Simulation summary

[r²SCAN] X2-Lu2SiO5 (space group C2/c), (20-1) surface, ending in O over O: surface energy per unit area = 1.20 J/m²
[r²SCAN] Zr4N5 (space group C2/m), (31-2) surface, ending in N over Zr4N3: surface energy per unit area = 1.36 J/m²
[r²SCAN] YIrIn5 (space group P4/mmm), (112) surface, terminated by 2 In, with YIrIn beneath: surface energy per unit area = 0.87 J/m²
[r²SCAN] ordered In0.5Al0.5P (space group I-42d), (110) surface, P-terminated, with InAl beneath: surface energy per unit area = 0.87 J/m²